Relaxed structures from a DFT study of AlH3(N(CH3)3) adsorbed on Al/Ni-terminated NiAl(110) precovered with 3.0 Me-amd per nm²

They can include metastable forms and reference structures, such as a clean host or a free molecule. Learned potentials proposed many of the starting structures, and made any amorphous part.

A slab (Al57C23H57N11Ni56), relaxed in rev-vdW-DF2 with the first 56 atoms held:
204
Lattice="14.112 0 0 -4.704 11.6418 0 0 0 30" pbc="T T F"
Ni 0 0 6
Ni 7.056 0 6
Al 4.704 0.832 6
Al 11.76 0.832 6
Ni 2.352 1.663 6
Ni 9.408 1.663 6
Al 0 2.495 6
Al 7.056 2.495 6
Ni 4.704 3.326 6
Ni 11.76 3.326 6
Al 2.352 4.158 6
Al 9.408 4.158 6
Ni 0 4.989 6
Ni 7.056 4.989 6
Al -2.352 5.821 6
Al 4.704 5.821 6
Ni 2.352 6.652 6
Ni 9.408 6.652 6
Al 0 7.484 6
Al 7.056 7.484 6
Ni -2.352 8.316 6
Ni 4.704 8.316 6
Al 2.352 9.147 6
Al 9.408 9.147 6
Ni 0 9.979 6
Ni 7.056 9.979 6
Al -2.352 10.81 6
Al 4.704 10.81 6
Ni 3.528 0 8.037
Ni 10.584 0 8.037
Al 1.176 0.832 8.037
Al 8.232 0.832 8.037
Ni 5.88 1.663 8.037
Ni 12.936 1.663 8.037
Al 3.528 2.495 8.037
Al 10.584 2.495 8.037
Ni 1.176 3.326 8.037
Ni 8.232 3.326 8.037
Al -1.176 4.158 8.037
Al 5.88 4.158 8.037
Ni 3.528 4.989 8.037
Ni 10.584 4.989 8.037
Al 1.176 5.821 8.037
Al 8.232 5.821 8.037
Ni -1.176 6.652 8.037
Ni 5.88 6.652 8.037
Al 3.528 7.484 8.037
Al 10.584 7.484 8.037
Ni 1.176 8.316 8.037
Ni 8.232 8.316 8.037
Al -1.176 9.147 8.037
Al 5.88 9.147 8.037
Ni -3.528 9.979 8.037
Ni 3.528 9.979 8.037
Al 1.176 10.81 8.037
Al 8.232 10.81 8.037
Al 4.689 0.822 10.006
Al 11.745 0.852 10.03
Al 7.037 2.493 10.023
Ni 11.725 3.373 10.038
Al -2.354 5.83 10.031
Al 4.671 5.801 10
Al 0.001 7.503 10.022
Al 7.104 7.559 10.044
Ni -2.34 8.324 9.979
Al 2.344 9.14 9.993
Al -2.356 10.815 10.041
Al 4.677 10.81 10.017
Ni 2.313 11.622 10.007
Ni 9.363 1.709 10.062
Al 0.035 2.521 10.063
Ni 4.632 3.293 10.081
Al 9.405 4.174 10.119
Ni 0.045 5.008 10.06
Ni 7.094 5.006 10.052
Ni 2.33 6.624 10.107
Ni 9.426 6.663 10.105
Ni 4.718 8.312 10.08
Al 9.38 9.163 10.092
Ni -0.004 9.979 10.095
Ni 0.003 0.018 10.169
Ni 2.35 1.68 10.17
Al 2.341 4.145 10.183
Ni 7.053 10.009 10.17
Ni 5.896 6.654 11.798
Ni 10.502 0.011 11.894
Ni 5.832 1.569 11.904
Ni 12.92 1.73 11.893
Ni -1.127 6.694 11.898
Ni 1.188 8.357 11.896
Ni -3.449 9.959 11.938
Ni 3.416 9.961 11.911
Ni -1.122 11.628 11.915
Al 5.886 4.106 11.98
Al -1.169 4.19 12.03
Al 10.675 7.556 12.043
Al 8.181 0.737 12.099
Al 10.601 2.453 12.109
Ni 8.147 3.178 12.1
Ni 3.618 5.092 12.052
Ni 10.672 5.089 12.145
Al 8.179 5.96 12.099
Ni 1.156 3.232 12.2
Al 3.508 7.531 12.161
Ni 8.178 8.433 12.182
Al 1.197 0.748 12.337
Al 1.155 5.845 12.284
Al 5.789 9.194 12.289
Al 8.184 10.924 12.331
Al 3.572 2.486 12.38
Al -1.125 9.136 12.544
Al 1.146 10.788 12.568
H 7.673 3.321 13.579
H 10.759 5.263 13.718
Al 9.227 4.304 13.818
H 5.842 6.39 13.805
H 8.215 5.689 13.946
N 3.746 6.144 13.903
H 10.847 0.091 14.225
N 1.198 3.163 14.188
N 1.471 6.093 14.222
N 7.998 8.406 14.166
N 5.793 9.052 14.235
H 3.168 0.134 14.323
N 1.084 0.166 14.257
N 3.476 2.816 14.314
H 3.83 9.71 14.265
N 8.212 11.471 14.257
H -0.707 2.343 14.403
H 5.46 2.229 14.465
C 5.069 6.059 14.527
H -0.566 6.345 14.475
H 9.956 8.986 14.47
H -0.659 4.087 14.621
H -2.292 7.669 14.648
N -0.847 9.155 14.553
N 0.983 10.606 14.563
H 7.4 0.142 14.682
C 2.679 6.212 14.738
H 9.685 7.245 14.67
C -0.101 3.158 14.835
H 5.31 5.019 14.8
C 2.302 3.091 14.917
C 9.249 8.242 14.868
C 6.907 8.663 14.873
C 9.355 11.639 14.929
C 2.316 0.084 15.021
C 11.677 0.135 14.952
C 4.621 9.446 14.988
C 4.628 2.504 15.137
C 0.344 6.347 15.092
C 0.061 9.886 15.215
H 9.457 1.756 15.345
C -1.806 8.383 15.329
H 11.698 1.16 15.368
H 5.182 6.704 15.409
C 1.961 11.328 15.364
H 11.415 3.273 15.596
H 0.436 7.327 15.572
H 4.222 8.643 15.629
H 4.801 10.332 15.627
H -2.328 10.79 15.583
H 2.409 0.903 15.744
H 4.439 1.64 15.805
H 7.842 2.378 15.756
H 4.966 3.343 15.777
N 9.386 3.824 15.817
H -2.594 9.008 15.781
H 6.744 11.079 15.773
H -0.062 3.021 15.93
H 0.242 5.58 15.881
H 6.215 0.5 15.961
C 8.907 2.43 16.015
H 9.183 8.375 15.961
H 11.153 4.962 16.1
H -1.352 7.8 16.146
H 2.511 10.669 16.059
C 10.808 3.928 16.234
C 2.806 6.558 16.206
H 7.515 4.697 16.284
H 2.587 7.632 16.343
C 2.31 3.314 16.418
C 6.902 8.506 16.384
C 9.387 11.623 16.442
H 8.923 5.775 16.491
C 8.558 4.75 16.627
H 3.797 6.354 16.62
H 3.206 3.879 16.703
H 7.316 7.529 16.673
C 0.056 9.939 16.73
H 0.474 0.88 16.841
H 1.435 3.875 16.761
H 2.07 6.012 16.805
H 5.888 8.577 16.791
H -4.138 10.757 16.791
H 7.511 9.277 16.883
H 8.388 11.556 16.88
H 2.346 2.37 16.988
H 9.056 2.129 17.067
H 0.919 9.391 17.149
H 0.149 10.98 17.074
H -0.854 9.52 17.167
H 10.914 3.627 17.291
H 8.615 4.47 17.694

A slab (Al57C23H57N11Ni56), relaxed in rev-vdW-DF2 with the first 56 atoms held:
204
Lattice="14.112 0 0 -4.704 11.6418 0 0 0 30" pbc="T T F"
Ni 0 0 6
Ni 7.056 0 6
Al 4.704 0.832 6
Al 11.76 0.832 6
Ni 2.352 1.663 6
Ni 9.408 1.663 6
Al 0 2.495 6
Al 7.056 2.495 6
Ni 4.704 3.326 6
Ni 11.76 3.326 6
Al 2.352 4.158 6
Al 9.408 4.158 6
Ni 0 4.989 6
Ni 7.056 4.989 6
Al -2.352 5.821 6
Al 4.704 5.821 6
Ni 2.352 6.652 6
Ni 9.408 6.652 6
Al 0 7.484 6
Al 7.056 7.484 6
Ni -2.352 8.316 6
Ni 4.704 8.316 6
Al 2.352 9.147 6
Al 9.408 9.147 6
Ni 0 9.979 6
Ni 7.056 9.979 6
Al -2.352 10.81 6
Al 4.704 10.81 6
Ni 3.528 0 8.037
Ni 10.584 0 8.037
Al 1.176 0.832 8.037
Al 8.232 0.832 8.037
Ni 5.88 1.663 8.037
Ni 12.936 1.663 8.037
Al 3.528 2.495 8.037
Al 10.584 2.495 8.037
Ni 1.176 3.326 8.037
Ni 8.232 3.326 8.037
Al -1.176 4.158 8.037
Al 5.88 4.158 8.037
Ni 3.528 4.989 8.037
Ni 10.584 4.989 8.037
Al 1.176 5.821 8.037
Al 8.232 5.821 8.037
Ni -1.176 6.652 8.037
Ni 5.88 6.652 8.037
Al 3.528 7.484 8.037
Al 10.584 7.484 8.037
Ni 1.176 8.316 8.037
Ni 8.232 8.316 8.037
Al -1.176 9.147 8.037
Al 5.88 9.147 8.037
Ni -3.528 9.979 8.037
Ni 3.528 9.979 8.037
Al 1.176 10.81 8.037
Al 8.232 10.81 8.037
Al 11.751 0.84 9.98
Ni 9.364 1.642 10.047
Ni 4.682 3.346 10.021
Ni 11.788 3.358 10.028
Al 9.39 4.153 9.998
Ni 7.048 4.99 10.007
Al 11.747 5.844 10.018
Al -0.024 7.492 10.021
Al 7.061 7.483 10.018
Ni -2.377 8.343 10.011
Al 9.407 9.151 10.019
Ni -0.005 9.999 9.994
Ni 9.395 11.633 10.012
Al 4.71 0.84 10.119
Ni 2.361 1.685 10.084
Al 0.025 2.527 10.069
Al 7.014 2.479 10.081
Al 4.655 5.801 10.078
Ni 2.296 6.622 10.106
Ni 9.397 6.649 10.098
Ni 4.744 8.343 10.06
Al 2.38 9.169 10.051
Ni 7.06 9.986 10.125
Al -2.313 10.85 10.078
Al 4.681 10.794 10.106
Ni 7.078 0.029 10.172
Al 2.32 4.177 10.182
Ni -0.013 4.991 10.187
Ni 10.675 0.039 11.889
Ni 12.873 1.62 11.864
Ni 8.266 3.365 11.91
Ni 10.528 5.024 11.864
Ni -1.264 6.687 11.913
Ni 5.944 6.671 11.9
Ni 1.145 8.315 11.888
Ni 8.262 8.295 11.882
Ni -3.561 9.951 11.899
Al 10.584 2.529 12.036
Al 3.538 2.573 12.039
Al 3.569 7.49 12
Al 1.116 0.79 12.053
Al 5.928 4.17 12.064
Al -1.191 9.143 12.083
Ni 3.529 9.957 12.142
Al 1.129 10.739 12.07
Ni 5.972 1.591 12.229
Ni 1.023 3.266 12.208
Ni 3.472 0.075 12.288
Al -1.298 4.192 12.309
Ni 3.514 5.06 12.263
Al 1.108 5.868 12.342
Al 8.334 0.852 12.366
Al 5.976 9.151 12.398
Al 8.264 10.815 12.383
Al 8.241 5.828 12.494
Al 10.556 7.497 12.461
H 6.387 1.432 13.733
H 3.128 0.024 13.801
N 3.504 9.986 14.118
Al 4.647 1.032 14.168
N 0.77 3.156 14.191
N -1.374 3.972 14.238
N 3.417 5.349 14.245
N 8.836 0.55 14.255
H 10.83 4.769 14.259
N 1.226 6.095 14.271
H -0.698 6.883 14.3
H 5.724 7.139 14.295
H 2.114 8.448 14.335
N 6.534 9.047 14.342
N 8.009 10.828 14.343
H -0.317 0.957 14.4
H 9.333 2.556 14.44
H 2.813 2.969 14.426
H 5.463 4.993 14.385
N 10.223 7.542 14.434
H -2.688 9.241 14.429
N 8.626 5.85 14.467
H 3.775 7.923 14.514
H 7.499 4.093 14.583
C 3.088 8.751 14.752
C 3.972 10.995 14.841
C 1.901 2.665 14.941
C -0.317 3.461 14.881
C 2.348 5.759 14.924
H 1.905 1.561 15.003
C 9.386 1.638 15.044
C 11.586 4.428 14.984
C 4.588 5.011 15.044
C 0.106 6.639 15.016
C 6.144 7.833 15.041
C 7.343 9.884 15.002
C 13.395 0.213 15.105
C 9.441 6.697 15.113
H -0.465 9.648 15.084
H 1.262 10.041 15.096
H 4.449 2.206 15.236
C -3.12 8.542 15.165
H 10.451 1.476 15.3
C 7.98 4.813 15.264
H 4.503 4.01 15.502
H 7.003 7.325 15.495
H 11.123 3.632 15.595
H 0.374 7.563 15.554
H 11.828 5.277 15.65
C 0.343 10.086 15.682
H -4.579 11.458 15.707
H 12.707 0.749 15.783
H 4.793 5.744 15.842
H -0.309 5.928 15.751
H 5.384 8.005 15.824
H -2.292 8.099 15.751
H 2.992 8.819 15.849
H 10.37 9.15 15.843
H 8.7 4.249 15.878
H 7.204 5.215 15.942
H 8.821 1.819 15.978
H 1.974 3.068 15.965
N 0.039 11.493 15.957
H -2.04 11.15 16.068
H 6.734 0.487 16.177
C 4.399 10.832 16.285
C -0.38 3.242 16.382
C 2.416 5.867 16.435
H 5.359 11.342 16.431
C 7.55 9.754 16.497
C 9.487 6.638 16.625
H 0.466 9.518 16.625
H 4.529 9.783 16.562
H 0.124 2.313 16.674
H 12.696 3.192 16.732
H 3.1 6.675 16.743
H 8.567 9.391 16.711
C -1.242 11.586 16.683
C 5.813 0.461 16.77
H 3.233 0.999 16.881
H 0.113 4.064 16.927
H 2.81 4.938 16.873
H 1.438 6.072 16.88
H 5.529 1.492 17.018
H 9.889 5.666 16.952
H 6.838 9.071 16.968
H 7.461 10.734 16.986
H 3.693 11.287 16.996
H 8.478 6.719 17.057
H 10.115 7.42 17.06
H -1.173 11.033 17.639
H 1.271 11.519 17.695

A slab (Al57C23H57N11Ni56), relaxed in rev-vdW-DF2 with the first 56 atoms held:
204
Lattice="14.112 0 0 -4.704 11.6418 0 0 0 30" pbc="T T F"
Ni 0 0 6
Ni 7.056 0 6
Al 4.704 0.832 6
Al 11.76 0.832 6
Ni 2.352 1.663 6
Ni 9.408 1.663 6
Al 0 2.495 6
Al 7.056 2.495 6
Ni 4.704 3.326 6
Ni 11.76 3.326 6
Al 2.352 4.158 6
Al 9.408 4.158 6
Ni 0 4.989 6
Ni 7.056 4.989 6
Al -2.352 5.821 6
Al 4.704 5.821 6
Ni 2.352 6.652 6
Ni 9.408 6.652 6
Al 0 7.484 6
Al 7.056 7.484 6
Ni -2.352 8.316 6
Ni 4.704 8.316 6
Al 2.352 9.147 6
Al 9.408 9.147 6
Ni 0 9.979 6
Ni 7.056 9.979 6
Al -2.352 10.81 6
Al 4.704 10.81 6
Ni 3.528 0 8.037
Ni 10.584 0 8.037
Al 1.176 0.832 8.037
Al 8.232 0.832 8.037
Ni 5.88 1.663 8.037
Ni 12.936 1.663 8.037
Al 3.528 2.495 8.037
Al 10.584 2.495 8.037
Ni 1.176 3.326 8.037
Ni 8.232 3.326 8.037
Al -1.176 4.158 8.037
Al 5.88 4.158 8.037
Ni 3.528 4.989 8.037
Ni 10.584 4.989 8.037
Al 1.176 5.821 8.037
Al 8.232 5.821 8.037
Ni -1.176 6.652 8.037
Ni 5.88 6.652 8.037
Al 3.528 7.484 8.037
Al 10.584 7.484 8.037
Ni 1.176 8.316 8.037
Ni 8.232 8.316 8.037
Al -1.176 9.147 8.037
Al 5.88 9.147 8.037
Ni -3.528 9.979 8.037
Ni 3.528 9.979 8.037
Al 1.176 10.81 8.037
Al 8.232 10.81 8.037
Ni 7.078 0.008 10.034
Al 11.776 0.82 9.985
Ni 9.442 1.668 10.005
Al -0.002 2.5 10.035
Al 7.065 2.503 10.003
Ni 4.698 3.347 10.047
Al 9.408 4.147 10.01
Ni 7.092 5.001 10.014
Al 11.749 5.804 10.005
Al 7.059 7.478 10.009
Ni -2.361 8.291 9.984
Al 9.398 9.13 9.979
Ni 7.011 9.951 10.028
Ni -4.666 11.631 10.033
Al 4.68 0.814 10.073
Ni 2.296 1.632 10.14
Ni 11.758 3.308 10.129
Al 2.335 4.158 10.095
Ni -0.015 4.969 10.128
Al 4.707 5.823 10.064
Ni 9.406 6.644 10.098
Al 0.048 7.51 10.076
Ni 0.026 9.963 10.092
Al -2.322 10.809 10.094
Al 4.679 10.784 10.085
Ni 2.396 6.677 10.221
Ni 4.71 8.323 10.225
Al 2.389 9.147 10.188
Ni 10.649 0.07 11.874
Ni 12.916 1.612 11.882
Ni 5.962 1.694 11.937
Ni 8.283 3.348 11.914
Ni 10.537 4.987 11.874
Ni -1.286 6.648 11.877
Ni 6 6.657 11.921
Ni 8.261 8.273 11.88
Ni -3.614 9.839 11.879
Al 3.599 2.419 12.04
Al -1.27 9.091 12.047
Al 8.217 10.766 12.033
Al 1.225 10.861 12.037
Al 8.293 0.938 12.06
Ni 1.118 3.143 12.086
Al 5.975 4.149 12.088
Ni 3.644 4.902 12.067
Al 1.055 5.924 12.118
Ni -1.186 11.61 12.188
Al 1.117 0.681 12.331
Al -1.238 4.177 12.342
Al 3.565 7.475 12.319
Ni 1.165 8.392 12.271
Al 5.982 9.147 12.349
Ni 3.668 10.15 12.263
Al 10.607 2.512 12.396
Al 8.25 5.792 12.494
Al 10.536 7.43 12.496
H 0.772 3.142 13.59
H 3.869 4.828 13.623
Al 2.185 4.291 13.83
H 1.257 5.674 13.973
N 3.382 0.031 14.175
H -1.046 6.33 14.194
N 1.107 0.297 14.27
H 7.209 0.299 14.348
N 11.046 2.525 14.34
N -1.653 4.348 14.301
H 5.468 6.829 14.258
N 3.469 7.419 14.266
N 1.321 8.298 14.275
H 7.96 8.657 14.33
N 6.012 9.372 14.292
N 3.958 10.438 14.272
H 10.077 0.7 14.424
H 13.216 0.837 14.41
H 7.358 3.985 14.485
N 8.575 5.68 14.466
N 10.158 7.378 14.463
H -0.65 8.984 14.485
H -2.934 9.184 14.512
H 0.587 10.897 14.48
H 5.196 1.004 14.564
C 4.661 0.075 14.844
C 2.263 0.01 14.89
C 2.405 7.893 14.935
C 5.005 9.97 14.945
C 13.942 0.217 14.963
C 11.73 3.466 14.987
C -1.264 5.576 14.973
C 4.62 6.879 14.965
C 7.146 8.871 15.043
H 8.844 10.831 14.976
C 3.021 11.254 15.032
C 10.493 1.44 15.121
C 9.375 6.517 15.128
C 0.163 8.596 15.11
H 3.624 2.198 15.229
C 7.844 4.659 15.208
C -3.357 8.46 15.226
H 4.465 5.837 15.297
H 1.197 2.08 15.475
H 2.252 10.644 15.533
H -0.349 5.465 15.586
H -2.069 5.982 15.601
H -0.217 7.695 15.621
H 6.924 7.926 15.575
H 11.267 0.931 15.724
H 4.493 3.669 15.737
H 8.208 0.242 15.795
H 9.689 1.774 15.803
N 2.378 3.78 15.848
H 8.507 4.026 15.824
H 4.936 7.477 15.831
H 10.01 8.995 15.84
H 7.517 9.595 15.789
H 4.61 0.009 15.945
H 7.059 5.09 15.86
H -2.544 8.124 15.898
H 0.368 9.345 15.894
H -0.135 0.585 16.005
C 3.642 3.013 15.961
H 0.296 3.492 16.071
C 1.221 2.913 16.178
C 2.42 8.024 16.447
C -2.41 11.299 16.368
C 11.676 3.498 16.5
C 5.12 10.102 16.455
H -1.733 10.453 16.546
C 9.381 6.556 16.642
H 1.463 5.463 16.718
H 3.248 5.528 16.663
H 2.319 9.082 16.729
H 5.841 10.889 16.731
H -3.402 11.013 16.731
C 2.385 4.883 16.828
H 12.053 2.545 16.906
H 10.639 3.602 16.857
H 12.272 4.31 16.926
H 1.568 7.508 16.909
H 3.34 7.648 16.901
H 5.5 9.168 16.891
H 4.168 10.335 16.936
H 2.646 0.494 16.989
H 3.748 2.602 16.981
H 10.405 6.632 17.035
H 8.837 7.447 17
H 8.904 5.678 17.085
H 1.314 2.551 17.218
H 2.433 4.464 17.849

A slab (Al57C23H57N11Ni56), relaxed in rev-vdW-DF2 with the first 56 atoms held:
204
Lattice="14.112 0 0 -4.704 11.6418 0 0 0 30" pbc="T T F"
Ni 0 0 6
Ni 7.056 0 6
Al 4.704 0.832 6
Al 11.76 0.832 6
Ni 2.352 1.663 6
Ni 9.408 1.663 6
Al 0 2.495 6
Al 7.056 2.495 6
Ni 4.704 3.326 6
Ni 11.76 3.326 6
Al 2.352 4.158 6
Al 9.408 4.158 6
Ni 0 4.989 6
Ni 7.056 4.989 6
Al -2.352 5.821 6
Al 4.704 5.821 6
Ni 2.352 6.652 6
Ni 9.408 6.652 6
Al 0 7.484 6
Al 7.056 7.484 6
Ni -2.352 8.316 6
Ni 4.704 8.316 6
Al 2.352 9.147 6
Al 9.408 9.147 6
Ni 0 9.979 6
Ni 7.056 9.979 6
Al -2.352 10.81 6
Al 4.704 10.81 6
Ni 3.528 0 8.037
Ni 10.584 0 8.037
Al 1.176 0.832 8.037
Al 8.232 0.832 8.037
Ni 5.88 1.663 8.037
Ni 12.936 1.663 8.037
Al 3.528 2.495 8.037
Al 10.584 2.495 8.037
Ni 1.176 3.326 8.037
Ni 8.232 3.326 8.037
Al -1.176 4.158 8.037
Al 5.88 4.158 8.037
Ni 3.528 4.989 8.037
Ni 10.584 4.989 8.037
Al 1.176 5.821 8.037
Al 8.232 5.821 8.037
Ni -1.176 6.652 8.037
Ni 5.88 6.652 8.037
Al 3.528 7.484 8.037
Al 10.584 7.484 8.037
Ni 1.176 8.316 8.037
Ni 8.232 8.316 8.037
Al -1.176 9.147 8.037
Al 5.88 9.147 8.037
Ni -3.528 9.979 8.037
Ni 3.528 9.979 8.037
Al 1.176 10.81 8.037
Al 8.232 10.81 8.037
Ni 0.034 0.036 10.015
Ni 7.026 0.007 10.041
Al 11.766 0.827 9.996
Ni 9.408 1.69 10.014
Al -0.016 2.493 10
Al 7.093 2.518 10.048
Ni 4.698 3.281 10.016
Ni 11.727 3.362 10.04
Al 2.356 4.151 10.014
Ni 7.069 4.988 10.046
Ni 9.41 6.652 10.038
Al 2.381 9.159 10.012
Al 9.411 9.168 9.995
Ni 7.023 9.961 10.05
Al 4.71 10.823 9.998
Al 4.665 0.788 10.146
Al 9.399 4.164 10.113
Ni -0.006 5.015 10.05
Al 4.733 5.843 10.071
Al 11.737 5.817 10.124
Ni 2.357 6.654 10.136
Al -0.029 7.471 10.073
Al 7.011 7.462 10.061
Ni -2.375 8.294 10.144
Ni 0.008 9.973 10.122
Al -2.316 10.822 10.086
Ni 2.364 1.644 10.19
Ni 4.709 8.307 10.157
Ni 1.16 3.301 11.846
Ni 8.233 8.374 11.839
Ni 12.921 1.647 11.899
Ni 5.935 1.687 11.908
Ni 3.548 4.925 11.88
Ni 1.225 8.393 11.865
Ni -3.562 10.015 11.906
Ni 3.595 9.989 11.904
Ni 5.898 11.631 11.902
Al 8.294 0.804 12.041
Al 5.865 4.137 12.027
Al 10.619 2.413 12.055
Al -1.151 4.099 12.092
Al 8.203 5.866 12.054
Ni -1.131 6.586 12.063
Al 8.26 10.839 12.069
Ni 10.598 4.886 12.219
Ni 5.857 6.686 12.169
Al 10.47 7.491 12.203
Al -1.204 9.04 12.224
Ni -1.176 11.444 12.208
Al 3.551 2.462 12.348
Ni 8.224 3.294 12.266
Al 1.222 5.766 12.277
Al 3.486 7.483 12.346
Al 1.163 0.869 12.377
Al 5.913 9.197 12.353
Al 1.293 10.843 12.353
H 10.996 4.927 13.735
H 8.034 2.985 13.792
N -1.233 7.837 13.929
H 0.82 8.214 14.029
N 10.593 7.694 14.138
Al 9.328 4.249 14.157
N 1.666 5.586 14.221
N 5.985 6.756 14.152
N -1.06 10.997 14.237
H 13.321 0.89 14.331
N 1.213 1.442 14.31
N 3.356 2.35 14.319
H 0.569 3.813 14.293
N 3.077 7.422 14.289
H 8.608 8.241 14.268
N 6.288 9.032 14.267
H -3.063 10.383 14.272
N 1.233 11.262 14.287
H 5.396 2.767 14.446
H 4.732 5.129 14.378
H 3.646 9.42 14.352
H 6.384 11.089 14.387
H 3.285 11.59 14.415
H 11.31 1.762 14.718
C -2.335 7.64 14.704
C -0.015 7.986 14.713
H 6.435 4.784 14.788
C 5.633 5.542 14.857
C 2.416 6.442 14.915
C 6.262 7.833 14.87
C 0.068 11.11 14.935
C 7.092 0.064 15.045
H 9.67 1.162 15.037
C 2.261 1.956 14.97
C 0.829 4.653 14.954
C 9.424 7.965 14.953
C -2.244 10.579 14.984
C -0.011 1.181 15.054
C 4.535 2.647 15.121
C 3.334 8.634 15.059
C 6.511 10.224 15.059
H 7.006 1.135 15.31
H -0.125 5.136 15.253
H 8.685 5.231 15.264
H 0.219 7.082 15.278
H -0.11 8.814 15.428
C 10.511 1.716 15.471
H 9.102 7.085 15.529
H 7.532 10.284 15.484
H -0.385 2.074 15.588
H 12.016 3.894 15.644
H 9.6 8.819 15.634
H 2.417 8.983 15.562
H -2.062 9.664 15.556
H 4.425 3.569 15.714
H -2.593 11.332 15.7
H 0.098 0.356 15.787
H 4.774 1.832 15.817
N 10.076 3.082 15.816
H 4.127 8.531 15.815
H 1.302 4.258 15.859
H 5.404 5.7 15.925
H 5.782 10.321 15.889
H 2.566 11.131 15.97
C -2.192 7.325 16.175
H -1.557 6.433 16.29
H 10.877 1.192 16.375
H 8.131 2.483 16.388
C 11.216 3.821 16.393
C 2.484 6.332 16.425
C 6.574 7.726 16.352
C 2.242 2.068 16.483
C 0.105 11.014 16.454
H 7.088 6.781 16.571
H 10.943 7.119 16.624
H 10.883 4.83 16.666
H 2.8 5.318 16.709
H 7.223 8.55 16.671
H 2.727 2.993 16.823
C 8.995 3 16.825
H -1.708 8.126 16.755
H 0.751 10.177 16.771
H 5.248 0.277 16.899
H 2.809 1.24 16.937
H 1.228 2.037 16.893
H 1.505 6.508 16.901
H 3.203 7.038 16.851
H -0.883 10.864 16.896
H 5.666 7.769 16.976
H 8.691 4.013 17.114
H 11.596 3.302 17.293
H 9.348 2.44 17.709
